{"formula": "K₇NbP₄", "sg": "Pmn2₁, #31", "xc": "r2SCAN+rVV10", "V_zz(Nb) [×10²¹ V/m²]": 1.31, "EFG asymmetry parameter η at the Nb site": 0.42, "modulus of the niobium nuclear quadrupole coupling e²Qq/h [MHz]": 10.1, "highest-frequency Nb NQR line [MHz]": 1.66}
{"formula": "SrSn8", "sg": "I4/mmm", "xc": "r2SCAN", "V_zz(Sr) [×10²¹ V/m²]": 0.32, "EFG asymmetry parameter η at the Sr site": 0.00, "modulus of the strontium nuclear quadrupole coupling e²Qq/h [MHz]": 2.38, "highest-frequency Sr NQR line [MHz]": 0.397}
{"formula": "YMn₂Al", "sg": "Pmc2₁, #26", "xc": "r2SCAN", "V_zz(Y) [×10²¹ V/m²]": -3.73, "EFG asymmetry parameter η at the Y site": 0.43, "V_zz(Al) [×10²¹ V/m²]": 1.74, "EFG asymmetry parameter η at the Al site": 0.58, "modulus of the aluminum nuclear quadrupole coupling e²Qq/h [MHz]": 6.16, "highest-frequency Al NQR line [MHz]": 1.75}
{"formula": "Rb₆CaBr₈", "sg": "R3̄, #148", "xc": "r2SCAN+rVV10", "V_zz(Rb) [×10²¹ V/m²]": 1.53, "EFG asymmetry parameter η at the Rb site": 0.80, "modulus of the rubidium nuclear quadrupole coupling e²Qq/h [MHz]": 4.95, "highest-frequency Rb NQR line [MHz]": 2.72, "V_zz(Ca) [×10²¹ V/m²]": 0.09, "EFG asymmetry parameter η at the Ca site": 0.00}